Computed values

Q: What does HSE06 give for Ba2YBiO6 (C2/m)?
A: The calculated E_g is 3.74 eV.

Task: estimate the r2SCAN+U+rVV10 result for MnTiO3 (R3c).
Answer: maximum altermagnetic spin splitting 0.08 eV and energy by which the lowest altermagnetic ordering is favored over its best non-AM competitor 0.5 meV per magnetic atom